Q: What does G₀W₀@r2SCAN give for Ga5O6N [C2/m, No. 12] (gap: G0W0, wavelength: 589, thickness: 500)?
A: The calculated band gap by G0W0 to which the spectrum is moved is 4.28 eV.

Task: estimate the r2SCAN meta-GGA result for a (100)-oriented surface of ScRu3Al2 [Cmmm, No. 65] (remark: on the ScRu side of (100), next to Ru and Sc).
Answer: barrier to splitting adsorbed N2 in r2SCAN 1.21 eV, transition-state energy for splitting N2 in r2SCAN -0.32 eV and energy of N2's fragments side by side in r2SCAN -0.85 eV

Task: estimate the r2SCAN+rVV10 result for CsIr2B2 [I4/mmm, No. 139].
Answer: shear modulus 41 GPa and Young's modulus 104 GPa

Task: estimate the HSE06 hybrid DFT result for MgNiIn4Al4F30 [P-1, No. 2].
Answer: calculated band gap with spin-orbit coupling 3.39 eV

Task: estimate the r2SCAN+rVV10 result for In31Bi29O [Cm].
Answer: shear modulus 13 GPa and Young's modulus 35 GPa

Task: estimate the DFT (PBEsol) result for Ti3As3Te [I-43m, No. 217].
Answer: shear modulus 45 GPa and Young's modulus 115 GPa

Q: What does r2SCAN+rVV10 give for a (102)-oriented surface of Bi4O4Se3 [Amm2, No. 38]?
A: The surface energy is 0.59 J/m².

Q: What does r2SCAN meta-GGA give for Na7MgScGe4Se12 [P2, No. 3]?
A: The formation energy is -1.07 eV per atom.

Task: estimate the r2SCAN meta-GGA result for TiPd5Te [P4/mmm, No. 123].
Answer: volume 17.1 Å³ per atom

Task: estimate the r2SCAN meta-GGA result for BaGe4O9 (barium tetragermanate) [C2, No. 5].
Answer: net magnetic moment 0.00 μB per atom

Task: estimate the r2SCAN meta-GGA result for ZrNiPd2 [P6_3/mmc, No. 194].
Answer: bulk modulus 187 GPa

Task: estimate the r2SCAN+rVV10 result for Na2CaCu2GeSiSe6 [P1].
Answer: density 4.25 g/cm³ and cohesive energy 3.78 eV/atom